First-principles data

compound & case & theory & result \\
\hline
GaN & Os$_{Ga}$, charge 0, spin 1/2, about Cs symmetry, nucleus: N with 3 Ga at 1.92 to 1.96 Å and 1 Os at 2.05 Å, 2.05 Å from the atom with the most spin, mean of 2 alike & DD-PBE0 on HSE06 geometries & a$_{iso}$(¹⁴N) 10.5 MHz; nitrogen-14 anisotropic hyperfine parameter (A∥ − a)/2 3.04 MHz; ¹⁴N quadrupole coupling constant e²qQ/h 0.72 MHz; Voronoi spin population of the atom 0.060 electrons \\
AlN & nearest-neighbor Sc$_{Al}$–V$_{Al}$ pair, charge -1, spin 1, about Cs symmetry, nucleus: N with 3 Al at 1.87 to 1.89 Å, with the most spin, mean of 2 alike & DFT-HSE06 & a$_{iso}$(¹⁴N) 15.1 MHz; nitrogen-14 anisotropic hyperfine parameter (A∥ − a)/2 18.4 MHz; ¹⁴N quadrupole coupling constant e²qQ/h 5.35 MHz; η 0.03; Voronoi spin population of the atom 0.810 electrons; N$_s$↑ − N$_s$↓ in the atom's PAW sphere 0.021 electrons \\